Simulation summary

compound, method, interface energy [J/m²]
"Ru₂Si deposited on Si(110), with As segregated at the interface", r²SCAN, -0.31
Hf₂Si deposited on Ge(111), r²SCAN, 0.69
"YSi deposited on Si(110), with Sc segregated at the interface", r²SCAN, 0.37
"PtSi deposited on Si(111), with La segregated at the interface", r²SCAN, 0.23
CoSi₂ deposited on BAs(001), r²SCAN, 1.62
Pd₂B deposited on InP(100), r²SCAN, 0.46
BaGe₆ deposited on InAs(100), r²SCAN, -0.63
Zr₂Ga deposited on c-BN(110), r²SCAN, 2.18
YS deposited on β-Ga₂O₃(100), r²SCAN, -2.90
Ta₂B deposited on AlGaN₂(0001), r²SCAN, 1.55
InBi deposited on GaN(10-10), r²SCAN, 1.44
Pt₃Pb deposited on 3C-SiC(100), r²SCAN, -0.39
Ba deposited on GaSb(100), r²SCAN, -3.02
ScGa3 on Ge(111), r²SCAN, 0.57
α-FeSi2 on ZnS(110), r²SCAN, 1.86
"BaSi₆ deposited on Si(100), with Hf segregated at the interface", r²SCAN, 0.36
ScCu on SiGe(001), r²SCAN, -0.75
LaPt₂ deposited on AlP(110), r²SCAN, 0.49
VPd₃ deposited on ZnO(0001), r²SCAN, 0.78
MoB deposited on CdSe(10-10), r²SCAN, 1.74
Ni₂Si deposited on SiGe(110), r²SCAN, 1.22
IrGe on GaAs(110), r²SCAN, 0.89
"TaSi₂ deposited on Si(100), with Sc segregated at the interface", r²SCAN, 1.24
ScZn on 4H-SiC(0001), r²SCAN, 1.55